Calculated properties

compound & space group & case & theory & remark & surface formation energy [J m⁻²] \\
\hline
2-MnP$_{4}$ & - & (010) surface plane, 10.8 Å film & r2SCAN & doubtful: it includes the strain energy of another functional's geometry & 1.01 \\
FeCo & Pm$\bar{3}$m & (110) surface plane, 4.0 Å film & PBEsol & - & 2.58 \\
Hg3SeTe2 & I-4m2 & (100) surface, 6.8 Å film & PBE & doubtful: it includes the strain energy of another functional's geometry & 0.13 \\
rock-salt PbTe & Fm-3m & (001) surface, 12.9 Å film & LDA & doubtful: it includes the strain energy of another functional's geometry & 0.33 \\
NiPtTe$_{2}$ & P$\bar{3}$m1 & (10$\bar{1}$0) surface plane, 14.5 Å film & optB88-vdW & doubtful: it includes the strain energy of another functional's geometry & 0.68 \\
ordered NiSi$_{0.5}$Ge$_{0.5}$ & Pmc2$_{1}$ & (010) surface plane, 16.9 Å film & MACE-MPA-0 (machine-learned potential) & - & 1.86 \\
NiCoGeSi & Pmc2$_{1}$ & (010) surface plane, 11.8 Å film & r2SCAN & doubtful: it includes the strain energy of another functional's geometry & 2.11 \\
molybdomenite (PbSeO$_{3}$) & - & (001) surface plane, 19.2 Å film & PW91 & doubtful: it includes the strain energy of another functional's geometry & 0.08 \\